First-principles data

orthorhombic B$_{2}$Mo$_{5}$P (Fmmm), Se at the P position, 1 in 4
functional: vdW-DF3-opt1
remark: doubtful: it includes the strain energy of another functional's geometry
substitution energy: 2.20 eV

trigonal Al$_{4}$Ga$_{2}$N$_{3}$P$_{3}$ (P3m1), In at the Ga position (4-fold site), 1 in 8
functional: r2SCAN+D3(BJ)
substitution energy: 1.27 eV

α-quartz germanium dioxide (P3$_{1}$21), P at the Ge position, 1 in 9
functional: HSE06
substitution energy: 0.49 eV

kyanite (Al$_{2}$O$_{5}$Si), Ru at the Si position (site 1 of 2), 1 in 4
functional: HSE06
remark: doubtful: it includes the strain energy of another functional's geometry
substitution energy: 8.27 eV

ScAu2Al (Fm-3m), Cd substituting for Al, 1 in 8
functional: HSE06
remark: doubtful: it includes the strain energy of another functional's geometry
substitution energy: 0.39 eV

hexagonal Hf$_{2}$Ni$_{3}$Pt$_{3}$ (P6$_{3}$/mmc), Ti at the Hf position (site 2 of 2), 1 in 12
functional: SevenNet-0 (machine-learned potential)
substitution energy: 0.51 eV

chalcopyrite AgInSe2 (I-42d), Lu substituting for Ag, 1 in 8
functional: vdW-DF2
substitution energy: -2.10 eV

monoclinic Mn$_{2}$Na$_{3}$O$_{6}$Sb (C2/m), Pb at the Mn position, 1 in 6
functional: PBEsol
substitution energy: 1.67 eV

1T-HfTe2 (P-3m1), Sb substituting for Hf, 1 in 9
functional: HSE06
remark: doubtful: it includes the strain energy of another functional's geometry
substitution energy: 3.13 eV

rhombohedral Ta$_{2}$W$_{5}$ (R-3m), Mo at the W position (next to 4 Ta and 4 W), 1 in 20
functional: r2SCAN+SOC
remark: doubtful: it includes the strain energy of another functional's geometry
substitution energy: -0.11 eV

monoclinic GaTe$_{5}$Y$_{6}$ (C2/m), La at the Y position (site 1 of 2), 1 in 18
functional: OFR2
remark: doubtful: it includes the strain energy of another functional's geometry
substitution energy: -0.36 eV

trigonal C$_{2}$SiTi (P3m1), Ga at the Si position, 1 in 9
functional: r²SCAN
substitution energy: 2.11 eV

orthorhombic Sc$_{5}$Si$_{2}$Te (Fmmm), P at the Te position, 1 in 4
functional: r2SCAN+SOC
remark: doubtful: it includes the strain energy of another functional's geometry
substitution energy: -0.27 eV

Cr4TiSe8 (P-3m1), Te substituting for Se (4-fold site), 1 in 16
functional: PET-OMat-S (machine-learned potential)
substitution energy: 0.52 eV

NbWMoS6 (P3m1), As substituting for S (site 1 of 6), 1 in 24
functional: rVV10
substitution energy: 2.24 eV

tetragonal Co$_{2}$HfSi$_{2}$ (I4/mmm), Ag at the Co position, 1 in 10
functional: MACE-MPA-0 (machine-learned potential)
substitution energy: 2.33 eV

monoclinic Au$_{3}$CuMg (C2/c), Pb at the Mg position, 1 in 6
functional: HSE06
substitution energy: 1.70 eV

rhombohedral CoIrLa$_{6}$ (R-3), Ni at the Co position, 1 in 4
functional: PBEsol
substitution energy: -0.08 eV

Ga2NP (R3m), In substituting for Ga (next to 4 N), 1 in 16
functional: SevenNet-l3i5 (machine-learned potential)
substitution energy: 0.37 eV

cubic copper(I) tetracyanoborate (CuBC$_{4}$N$_{4}$) (P-43m), Ag at the Cu position, 1 in 4
functional: PBEsol
substitution energy: 1.05 eV

hexagonal zirconium diselenide (ZrSe$_{2}$) (P6$_{3}$/mmc), I at the Se position (site 2 of 2), 1 in 24
functional: LDA
remark: doubtful: it includes the strain energy of another functional's geometry
substitution energy: -0.49 eV

Nb2GaC MAX phase (P63/mmc), Zr substituting for Nb, 1 in 16
functional: r²SCAN
substitution energy: -0.47 eV

triclinic Br$_{2}$PdSe$_{6}$ (P-1), S at the Br position, 1 in 6
functional: r2SCAN+D3(BJ)
substitution energy: 1.10 eV

Cd6SSe2Te3 (Cm), Ga substituting for Cd (site 5 of 6), 1 in 18
functional: r²SCAN
remark: doubtful
substitution energy: 1.22 eV